gas-phase e⁻ + NbCl5(C5H5N) → NbCl4(C5H5N) + Cl⁺ + 2 e⁻, py: pyridine
functional: PBE0-D3(BJ)//ωB97X-D3(BJ)
remark: not checked against measurements
thermodynamic threshold (T = 0 K): 15.91 eV

gas-phase dissociative ionization e⁻ + ZrCl2(NMe2)2 → ZrCl2(NMe2) + NMe2⁺ (rearranged) + 2 e⁻
functional: B2GP-PLYP-D3(BJ)//ωB97X-D3(BJ)
remark: not checked against measurements
thermodynamic threshold (T = 0 K): 9.66 eV

the gas-phase dissociative electron attachment e⁻ + PGMEA → CH3OCH2CH(O)CH3⁻ + CH3CO, parent molecule: 1-methoxy-2-propyl acetate
functional: CCSD(T)//ωB97X-D3(BJ)
remark: not checked against measurements
thermodynamic threshold (T = 0 K): 2.27 eV

gas-phase dissociative ionization e⁻ + La(NHMe)3 → La(NHMe)2 + NHMe⁺ (rearranged) + 2 e⁻
functional: PBE0-D3(BJ)//ωB97X-D3(BJ)
remark: not checked against measurements
thermodynamic threshold (T = 0 K): 9.60 eV

e⁻ + Sc(t-Bu)Cl2 → [Sc(t-Bu)Cl2]⁻* → ScCl2 + t-Bu⁻, gas phase
functional: CCSD(T)//ωB97X-D3(BJ)
remark: not checked against measurements
thermodynamic threshold (T = 0 K): 3.07 eV

gas-phase ion-pair formation e⁻ + Mo(NMe2)3 → Mo(NMe2)2⁻ + NMe2⁺ (rearranged) + e⁻
functional: B2GP-PLYP-D3(BJ)//ωB97X-D3(BJ)
remark: not checked against measurements; spin-contaminated
thermodynamic threshold (T = 0 K): 8.58 eV

gas-phase dissociative ionization e⁻ + MgPhCl → MgCl⁺ + Ph + 2 e⁻
functional: PBE0-D3(BJ)//ωB97X-D3(BJ)
remark: not checked against measurements
thermodynamic threshold (T = 0 K): 10.73 eV

gas-phase dissociative electron attachment e⁻ + VH(vinyl)3 → V(vinyl)3⁻ (rearranged) + H
functional: CCSD(T)//ωB97X-D3(BJ)
remark: not checked against measurements; some of this molecule's thresholds have a large triples correction
thermodynamic threshold (T = 0 K): 1.03 eV

gas-phase dissociative ionization e⁻ + MoCl2(PMe3) → MoCl(PMe3)⁺ + Cl + 2 e⁻
functional: CCSD(T)//ωB97X-D3(BJ)
remark: not checked against measurements
thermodynamic threshold (T = 0 K): 10.57 eV

gas-phase ion-pair dissociation e⁻ + AsCl2(NiPr2) → AsCl(NiPr2)⁺ + Cl⁻ + e⁻
functional: PBE0-D3(BJ)//ωB97X-D3(BJ)
remark: not checked against measurements
thermodynamic threshold (T = 0 K): 6.37 eV

gas-phase dissociative electron attachment e⁻ + BMe2(NC4H8) → BMe(NC4H8) + CH3⁻, ligand: pyrrolidino
functional: B2GP-PLYP-D3(BJ)//ωB97X-D3(BJ)
remark: not checked against measurements
thermodynamic threshold (T = 0 K): 4.36 eV

gas-phase ion-pair formation e⁻ + SiMe2(NMe2) → SiMe2⁻ + NMe2⁺ (rearranged) + e⁻
functional: PBE0-D3(BJ)//ωB97X-D3(BJ)
remark: not checked against measurements
thermodynamic threshold (T = 0 K): 8.30 eV